Calculated properties

r²SCAN+rVV10 predicts that the band of the Al-Cl stretch of Cl bonded to Al and Mo (mixed with the motion of the slab's own bonds; 3 modes per cell) at the reacting site after the step MoOCl4 → MoOCl3* + Cl* on bare Al(111) (1.1 nm² cell) (remark: such values missed their lab check in r2SCAN+rVV10; the product may have lower forms) has a mean harmonic wavenumber weighted by IR intensity of 323 1/cm. HSE06 on r²SCAN geometries gives an O atom (bonded to 1 In, 1 Ga and 1 Zn; 2.25 Å from the defect) at interstitial H (charge -1; as a hydroxyl; nearest metals Ga at 2.4 Å, In at 2.5 Å, In at 2.6 Å, Zn at 2.7 Å and In at 3.0 Å) in a-In–Ga–Zn–O with cation ratio In:Ga:Zn = 2:1:1 (remark: such values missed their lab check; a learned potential made the glass; it may ionize in a larger cell; metals trap two of the electrons, and in HSE06 such forms are almost never as stable as charge +1) a ¹⁷O NMR quadrupolar coupling parameter C_Q of 4.67 MHz. r²SCAN+rVV10 gives the reaction [C4H7O2]* + Mo(CO)6 → [C4H7O2]Mo(CO)5* + CO at a full inhibitor layer of butanoic acid (bound by nPrCOOH + OH* → C4H7O2* + H2O; 4.5 per nm²) on a-Al$_2$O$_3$ (7.2 OH/nm²) (simulation cell cross-section 1.11 nm²) (remark: not checked against measurements; one patch of a glass that a learned potential made; the slab has a lower form) an apparent barrier (transition state vs. separated reactants) of 1.08 eV, an E$_{TS}$ − E$_{IS}$, with the adsorbed state as initial state (IS) of 1.58 eV, an E(adsorbed products) − E(separated reactants) of 0.79 eV and a ΔE$_{rxn}$ (separated reactants → separated products) of 0.87 eV. RPBE//rev-vdW-DF2 gives the reaction Ru(chd)(CO)3* → Ru(CO)3* + chd* on Ru(0001) precovered with 3.8 NH per nm² (1.59 nm² cell, chd: 1,3-cyclohexadiene) (remark: the barrier may be too high, as the path starts above the reactants' lowest state; only an estimate, as no saddle converged; the clean surface's value is doubtful) a change in transition-state energy from the clean surface, with both energies relative to the gas of 0.44 eV. r²SCAN on HSE06 geometries gives a carbon monovacancy in 3C-SiC (space group F$\bar{4}$3m, cubic) (3C phase, +1 charge state, spin-1/2 state, near-Cs symmetry) a combined contribution of all carbon atoms to the net spin magnetisation of 0.29 electrons and a combined contribution of all silicon atoms to the net spin magnetisation of 0.71 electrons. r²SCAN+rVV10 predicts that one HF molecule in organosilicate glass (SiCOH) with one methyl group to three Si (modelled as Si30C10O55H30) (remark: not checked against measurements; the glass is a bond-switching model; in some cells a lower path may be missing, or the gas only turns or shifts at the saddle) has an energy barrier for permeation from the gas phase to the highest saddle point on the most favourable path through the glass, median across 5 simulation cells of -0.24 eV, a gas permeation activation barrier with zero-point vibrational energy (free gas to the highest point on the easiest path through the amorphous matrix, median for 5 cells) of -0.20 eV, a median percolation barrier for diffusion through 5 glass cells, each measured from its deepest site of 0.37 eV and a ZPE-corrected diffusion barrier (highest point on the lowest-barrier path through the glass, relative to the most stable site, median of 5 cells) of 0.33 eV. HSE06 (partly with r²SCAN force constants) + T-matrix and Boltzmann transport gives selenium at the arsenic position in cubic BAs (1E20 defects/cc, defect charge +1, free-carrier scattering off) (remark: the same calculation in r2SCAN missed its lab check on dopants that give free carriers) a lattice thermal conductivity κ$_L$ at 200 K of 1110 W/(m K), a lattice thermal conductivity κ$_L$ at 400 K of 646 W/(m K) and a lattice thermal conductivity κ$_L$ at 600 K of 401 W/(m K). CCSD(T)//PBE0-D3(BJ) predicts that the gas-phase reaction SiMe3(OMe) + NH3 → SiMe3(NH2) + MeOH (remark: not checked against measurements) has a reaction enthalpy ΔH$_r$ at T = 298 K of 51.5 kJ/mol. r²SCAN+rVV10 gives wurtzite Al0.67Sc0.33N with Ge on 12.5% of the cation sites and compensating vacancies on 4.17% of the cation sites (stress-free, one quasi-random Al24Sc16Ge6N48 cell) (remark: this method missed its lab check) a thickness coupling coefficient kt² of 17.5 %. rev-vdW-DF2 predicts that an adlayer of CH3O on Si-terminated TiSi(210) (axes b < c < a) (0.97 nm² cell) (remark: not checked against measurements; the surface itself rearranges; at best metastable in rev-vdW-DF2) has a mean energy of formation per adspecies at a surface density of 12.3 nm⁻², relative to CH$_4$(g), H$_2$O(g) and H$_2$(g) of 0.63 eV. HSE06//r²SCAN+rVV10 predicts that the reaction HCl(g) → HCl(surface, split or whole) on HCl-adsorbed hydroxylated hexagonal La$_2$O$_3$(0001) (1.7 HCl nm⁻², rearranged OH termination) (1.20 nm^2 surface supercell) (remark: not checked against measurements; a rebuilt layer, which a real surface needn't reach) has a coverage-averaged reaction energy, 0 → this coverage of -2.10 eV and a mean reaction energy between 0.8 nm⁻² and this coverage of -1.91 eV. rev-vdW-DF2 gives S substituting for one Si atom at a depth of 2.5 Å in Ni/Si-terminated NiSi(111) (lattice constants ordered b < a < c) (remark: this method missed its lab check on pure metals) a substitution energy of S for Si (S referenced to gas-phase H$_2$S minus H$_2$, Si to solid Si) of 0.82 eV and an energy of the impurity at this site relative to the same kind of site 4.9 Å deep (negative means more stable here) of 0.00 eV.